First-principles data

crystal & system & method & remark & result \\
\hline
Mo(110), with half a layer of O in threefold hollows (2×1) & Al atom (bonded to 3 C, and to O of the surface) of intact adsorbed AlMe3, coverage 0.89 per nm² & PBEsol ΔSCF on r2SCAN+rVV10 geometries & its lab check passed, but had no case like this; its calibration, in a metal, may not carry over; at best metastable, as a reacted form is lower & Al 2p3/2 binding energy (referenced to the Fermi level, calibrated to one measured line) 72.74 eV \\
diamond cubic Si & $\mathrm{Al_{Si}}$-$\mathrm{C_{i}}$, charge 0, spin 1/2, about C2v symmetry, nucleus: Si with 1 C at 1.82 Å and 3 Si at 2.33 to 2.46 Å, 1.82 Å from the atom with the most spin, mean of 2 alike & r2SCAN on HSE06 geometries & the isotropic part lacks core polarization & Si-29 contact hyperfine constant 31.3 MHz; anisotropic part b of the silicon-29 hyperfine interaction (where A∥ = a + 2b) -0.68 MHz \\
amorphous InGaZnO$_{4}$ & Zn atom (bonded to 4 O; 2.23 Å from the defect) at an O vacancy holding one H (charge -1; as H on metal; the missing O was bonded to 2 In, 1 Ga and 1 Zn; nearest metals In at 1.6 Å, In at 2.0 Å, Zn at 2.2 Å, Ga at 3.3 Å and Ga at 3.4 Å) & LAK on r2SCAN geometries & such values missed their lab check; a learned potential made the glass; metals trap two of the electrons, and in HSE06 such forms are almost never as stable as charge +1; the sign means little, as η is near 1 & C_Q(⁶⁷Zn) 30.8 MHz \\
vacuum-separated ZrO$_{2}$ (001) slab containing 4 cation layers and constructed from the monoclinic structure (space group P21/c) & with 2 H2O taken up on each face per 27 Å² cell & one-shot HSE06 on r2SCAN+rVV10 orbitals and geometries & the same calculation in r2SCAN+rVV10 missed its lab check & specific surface energy (mean of both faces, relative to the crystal and free H2O at 0 K) 0.03 J/m^2; energy of adsorption on the initially bare film, per H$_{2}$O (negative when energetically favoured) -1.193 eV \\